compound  space group  method  remark  result
AlNi<sub>2</sub>BiO<sub>6</sub>  R3  r2SCAN+U+rVV10  -  largest atomic magnetic moment 1.70 μ_B; saturation magnetization 0.00 T; energy gain of the FM state over the most stable alternative spin configuration -2 meV per magnetic atom
Ga<sub>4</sub>Co<sub>4</sub>Er<sub>3</sub>  I-43m  r²SCAN  4f moments left out  largest atomic magnetic moment 1.15 μ_B; saturation magnetization 0.00 T; absolute value of the spin polarization at E<sub>F</sub> 0.00 %; energy gain of the FM state over the most stable alternative spin configuration -27 meV per magnetic atom
Rh<sub>7</sub>Mn<sub>9</sub>Li<sub>7</sub>O<sub>32</sub>  R3m  r2SCAN+U  the magnetic order is undecided  largest atomic magnetic moment 2.71 μ_B; saturation magnetization 0.55 T; energy gain of the FM state over the most stable alternative spin configuration 0.0 meV per magnetic atom
VSnO<sub>3</sub>F  C2/m  r2SCAN+rVV10  -  largest atomic magnetic moment 1.50 μ_B; saturation magnetization 0.00 T; energy gain of the FM state over the most stable alternative spin configuration -11 meV per magnetic atom
V<sub>2</sub>TiO<sub>6</sub>  P2<sub>1</sub>/m  r²SCAN  -  largest atomic magnetic moment 0.73 μ_B; saturation magnetization 0.26 T; energy gain of the FM state over the most stable alternative spin configuration 5 meV per magnetic atom
OsScO<sub>4</sub>  I4<sub>1</sub>md  r²SCAN  -  largest atomic magnetic moment 1.16 μ_B; saturation magnetization 0.00 T; energy gain of the FM state over the most stable alternative spin configuration -216 meV per magnetic atom
AgBiRuO4  Pmna  r2SCAN+rVV10  -  largest atomic magnetic moment 0.90 μ_B; saturation magnetization 0.00 T; energy gain of the FM state over the most stable alternative spin configuration -102 meV per magnetic atom
Rh<sub>2</sub>Mn<sub>2</sub>MgP<sub>4</sub>  P2<sub>1</sub>/m  r2SCAN+rVV10  -  largest atomic magnetic moment 3.79 μ_B; saturation magnetization 0.27 T; absolute value of the spin polarization at E<sub>F</sub> 17 %; energy gain of the FM state over the most stable alternative spin configuration -42 meV per magnetic atom
Zn<sub>2</sub>Cu<sub>3</sub>O<sub>5</sub>  I4/mmm  r²SCAN  the magnetic order is undecided  largest atomic magnetic moment 0.55 μ_B; saturation magnetization 0.00 T; absolute value of the spin polarization at E<sub>F</sub> 0.00 %
Cr<sub>2</sub>CuO<sub>6</sub>  P4<sub>2</sub>/mnm  r2SCAN+U+rVV10  -  largest atomic magnetic moment 1.51 μ_B; saturation magnetization 0.14 T; absolute value of the spin polarization at E<sub>F</sub> 100 %; energy gain of the FM state over the most stable alternative spin configuration -82 meV per magnetic atom
Fe<sub>2</sub>NiSiO<sub>6</sub>  Cmcm  r2SCAN+U  -  largest atomic magnetic moment 4.02 μ_B; saturation magnetization 0.00 T; energy gain of the FM state over the most stable alternative spin configuration -108.2 meV per magnetic atom
VCr<sub>4</sub>CuS<sub>8</sub>  Pmma  r²SCAN  -  largest atomic magnetic moment 2.85 μ_B; saturation magnetization 0.66 T; energy gain of the FM state over the most stable alternative spin configuration 15 meV per magnetic atom